DFT results

La3SeS2 (space group P-3m1) by GGA-PBEsol -> formation energy -2.18 eV/atom
IrAlS (space group Pmn21) by MACE-MPA-0 (machine-learned potential) -> formation energy -0.46 eV/atom